compound, symmetry, theory, ρ [g/cm^3], mean nearest-neighbor separation [Å], lattice parameter along the a axis [Å], unit cell dimension c [Å], mean distance d_avg of the 6 nearest atoms from the La site [Å]
Ba2LaTaO6, "R-3, no. 148", GGA-PBEsol, 7.168, 2.181, 6.136, 14.72, 2.369